Task: estimate the GAM result for Nb3As2P (space group Imm2) (remark: doubtful: it includes the strain energy of another functional's geometry).
Answer: ΔH_f -0.4 eV atom⁻¹

Q: What does r2SCAN+SOC give for a (100) slab of InGa2N2As (space group Imm2) (film thickness 3.4 Å)?
A: The CBM depth below vacuum is 3.8 eV.

Task: estimate the PET-OMAD-S (machine-learned potential) result for Mo on the Ta site in ditantalum silicide (space group I4/mcm) (1 out of 16).
Answer: substitution energy 0.4 eV

Task: estimate the PBEsol result for a (11-20) slab of BaLaPd2P2 (barium lanthanum palladium phosphide) (space group P-3m1) (film thickness 10.5 Å).
Answer: density of electronic states g(E) within roughly 0.2 eV on either side of the Fermi level 0.539 states/eV per atom

Q: What does PBEsol give for a (110) slab of V-Fe-Al compound V2Fe3Al (space group P4/mmm) (film thickness 8.0 Å)?
A: The γ_surf is 2.7 J/m2.

Task: estimate the r2SCAN result for the (001) surface of LiUN2 (space group I41/amd) (11.0 Å film).
Answer: CBM depth below vacuum 2.0 eV

Q: What does SCAN give for Cr4Ga (space group I4/m)?
A: The density of electronic states g(E) within roughly 0.4 eV on either side of the Fermi level is 0.632 states/eV per atom.

Task: estimate the r2SCAN+D3(BJ) result for I on the Te site (site 2 of 3) in HfPd2Te6 (hafnium palladium telluride) (space group P-3m1) (1 out of 24).
Answer: lattice parameter a 4.013 Å, length of lattice vector c 17.62 Å, doped-site bond distance d_avg, averaged over the 3 nearest neighbours 2.856 Å and per-atom volume change ΔV/V_0 1.278 %

Q: What does HISS give for a (110) slab of Nb-Rh-Cu-In compound NbRhCuIn (space group F-43m) (film thickness 6.7 Å) (remark: doubtful: it includes the strain energy of another functional's geometry)?
A: The γ_surf is 2.0 J/m2.

Q: What does HSE06 give for the Hf-V-Ag compound Hf3V3Ag4 (space group Amm2)?
A: The density of electronic states g(E) within roughly 0.4 eV on either side of the Fermi level is 0.671 states/eV per atom.

Task: estimate the TM result for a neutral vacant Nb site in Nb-Pt-Au compound Nb2Pt9Au (space group P4/mmm) (24-atom supercell, referenced to the pure elements) (remark: doubtful: it includes the strain energy of another functional's geometry).
Answer: formation enthalpy 4.1 eV

Task: estimate the r2SCAN result for a neutral vacant S site (site 2 of 4) in Sc5S7 (scandium sulfide) (space group C2/m) (cell size N_atoms = 36).
Answer: density of electronic states g(E) within roughly 0.4 eV on either side of the Fermi level 0.311 states/eV per atom

Task: estimate the HSE06 result for a neutral Cu antisite on the Au site (next to 2 Cu and 6 Sn) in Au-Cu-Sn compound Au2CuSn3 (space group P312) (cell size N_atoms = 36).
Answer: density of electronic states g(E) within roughly 0.4 eV on either side of the Fermi level 0.321 states/eV per atom

Task: estimate the r2SCAN result for a neutral Mg-on-Bi antisite in Mg2Pd4AuBi (space group R-3m) (32-atom cell, from the pure elements).
Answer: formation enthalpy -1.0 eV

Q: What does MACE-MPA-0 (machine-learned potential) give for HfZr2NbN4 (space group R3m)?
A: The C44 is 148.4 GPa, the Voigt-Reuss-Hill Poisson ratio ν_VRH is 0.312, the longitudinal wave speed c_L in a polycrystal is 6.871 km/s, the transverse sound velocity v_t of the polycrystalline aggregate is 3.592 km/s and the Debye characteristic temperature from elastic data is 525.6 K.

Task: estimate the LDA result for the Ni-Ag-Pd-Sn compound Ni4AgPdSn8 (space group C2/m).
Answer: calculated band gap E_g 0.0 eV